DFT results

SrBa₂O₃ [Fddd, #70]
functional: DFT-r2SCAN
mean phonon frequency ⟨ω⟩ for Ba atoms: 98 1/cm
mean phonon frequency ⟨ω⟩ for Sr atoms: 130 1/cm
mean phonon frequency ⟨ω⟩ for O atoms: 248 1/cm

K₂Mn₃H₄P₄O₁₂ [R3̄m, #166]
functional: r²SCAN+U
mean phonon frequency ⟨ω⟩ for K atoms: 131 1/cm
mean phonon frequency ⟨ω⟩ for Mn atoms: 184 1/cm
mean phonon frequency ⟨ω⟩ for H atoms: 1462 1/cm
mean phonon frequency ⟨ω⟩ for P atoms: 581 1/cm
mean phonon frequency ⟨ω⟩ for O atoms: 468 1/cm

Mn3V2O8 [Cmce]
functional: r²SCAN+U
mean phonon frequency ⟨ω⟩ for Mn atoms: 186 1/cm
mean phonon frequency ⟨ω⟩ for V atoms: 406 1/cm
mean phonon frequency ⟨ω⟩ for O atoms: 421 1/cm

FePO4·2H2O [P21/c]
functional: r²SCAN+U
mean phonon frequency ⟨ω⟩ for Fe atoms: 251 1/cm
mean phonon frequency ⟨ω⟩ for H atoms: 1666 1/cm
mean phonon frequency ⟨ω⟩ for P atoms: 635 1/cm
mean phonon frequency ⟨ω⟩ for O atoms: 483 1/cm

Co₂LaAs₂ [I4/mmm, #139]
functional: DFT-r2SCAN
mean phonon frequency ⟨ω⟩ for La atoms: 106 1/cm
mean phonon frequency ⟨ω⟩ for Co atoms: 184 1/cm
mean phonon frequency ⟨ω⟩ for As atoms: 180 1/cm

paraelectric SbSI [Pnma]
functional: r²SCAN+rVV10
mean phonon frequency ⟨ω⟩ for Sb atoms: 100 1/cm
mean phonon frequency ⟨ω⟩ for S atoms: 233 1/cm
mean phonon frequency ⟨ω⟩ for I atoms: 74 1/cm

Ag2Sn3Te4 [C2/m]
functional: r²SCAN+rVV10
mean phonon frequency ⟨ω⟩ for Ag atoms: 80 1/cm
mean phonon frequency ⟨ω⟩ for Sn atoms: 69 1/cm
mean phonon frequency ⟨ω⟩ for Te atoms: 89 1/cm

TaHoCa₂O₆ [P2₁/c, #14]
functional: DFT-r2SCAN
mean phonon frequency ⟨ω⟩ for Ca atoms: 208 1/cm
mean phonon frequency ⟨ω⟩ for Ho atoms: 145 1/cm
mean phonon frequency ⟨ω⟩ for Ta atoms: 177 1/cm
mean phonon frequency ⟨ω⟩ for O atoms: 410 1/cm

Ag₃P₂O₇ [Imma, #74]
functional: DFT-r2SCAN
mean phonon frequency ⟨ω⟩ for Ag atoms: 105 1/cm
mean phonon frequency ⟨ω⟩ for P atoms: 606 1/cm
mean phonon frequency ⟨ω⟩ for O atoms: 484 1/cm

SrS2 [I4/mcm]
functional: DFT-r2SCAN
mean phonon frequency ⟨ω⟩ for Sr atoms: 117 1/cm
mean phonon frequency ⟨ω⟩ for S atoms: 223 1/cm

CuBi₂KS₄ [Cmc2₁, #36]
functional: DFT-r2SCAN
mean phonon frequency ⟨ω⟩ for K atoms: 104 1/cm
mean phonon frequency ⟨ω⟩ for Bi atoms: 73 1/cm
mean phonon frequency ⟨ω⟩ for Cu atoms: 98 1/cm
mean phonon frequency ⟨ω⟩ for S atoms: 195 1/cm

IrBa₂O₆ [P6₃mc, #186]
functional: DFT-r2SCAN
centroid of the phonon DOS: 298 1/cm
Debye characteristic temperature from the first moment of the phonon spectrum: 571 K
maximum phonon gap: 60 1/cm
zero-point energy (ZPE): 55.4 meV/atom
heat capacity per unit mass at constant volume and 298 K: 0.323 J/(g K)